## MnAl6Si2(10-10) surface (P-62m, hexagonal), 5.9 Å film
optB86b-vdW results
average DOS within approximately ±0.2 eV of the Fermi level: 0.405 states/eV per atom
largest atomic spin magnetic moment: 1.115 μ_B

## Nb5Te(010) surface (Cmmm, orthorhombic), 13.7 Å film
r²SCAN+SOC results
remark: doubtful: it includes the strain energy of another functional's geometry
surface energy per unit area: 2.88 J m⁻²

## eulytite-type bismuth orthogermanate, Ru atom occupying a Bi lattice site, 1 in 8
DFT-PBEsol results
total magnetic moment per cell: 1 μ_B
largest atomic spin magnetic moment: 0.631 μ_B

## Fe4NiIn2 (C2/m)
SOGGA11 results
total magnetic moment per atom: 1.28 Bohr magnetons per atom

## niobium gallium carbide MAX phase (P6_3/mmc, hexagonal), Si atom occupying a C lattice site, 1 in 8
DFT (LDA) results
average DOS within approximately ±0.4 eV of the Fermi level: 0.453 states/eV per atom

## Ba5Sb4 (Cmce)
SCAN+rVV10 results
theoretical smallest direct gap: 0.821 eV

## Mn4OsSi (P2/m, monoclinic)
DFT-r2SCAN results
total magnetic moment per atom: 2.13 Bohr magnetons per atom

## LaIr2Al2(100) surface (P4/nmm, tetragonal), 10.7 Å film
DFT-HSE06 results
remark: doubtful
average DOS within approximately ±0.2 eV of the Fermi level: 0.475 states/eV per atom

## Y5Ge3 (P63/mcm), Sn substituting for Ge, 1 in 12
r²SCAN+rVV10 results
substitution energy: 0.31 eV

## Y8As4P3S (R-3m, rhombohedral), Sb atom occupying a P lattice site, 1 in 6
OFR2 results
average DOS within approximately ±0.4 eV of the Fermi level: 0.172 states/eV per atom

## SrMg2SnSi (I4mm, tetragonal), Ga atom occupying a Sn lattice site, 1 in 5
M06-SX results
average DOS within approximately ±0.4 eV of the Fermi level: 0.240 states/eV per atom

## CsInBr3(001) surface (P-1, triclinic), 8.7 Å film
DFT-HSE06 results
theoretical smallest direct gap: 3.856 eV

## RbFeS2 (Immm, orthorhombic), Mn atom occupying a Fe lattice site, 1 in 8
DFT-HSE06 results
theoretical widest DOS gap near the Fermi level E_F: 1.373 eV
theoretical occupied-unoccupied gap: 0.702 eV
total magnetic moment per cell: 1 μ_B
largest atomic spin magnetic moment: 3.638 μ_B

## In2Ga3PAs4(100) surface (Imm2, orthorhombic), 8.2 Å film
DFT (LDA) results
E_vac − E_CBM: 4.08 eV

## CaBe2P2(10-11) surface (P-3m1, trigonal), 8.7 Å film
DFT-HSE06 results
E_vac − E_CBM: 2.42 eV

## cubic calcium metagermanate perovskite (Pm-3m, cubic)
DFT-r2SCAN results
theoretical electronic band gap: 1.71 eV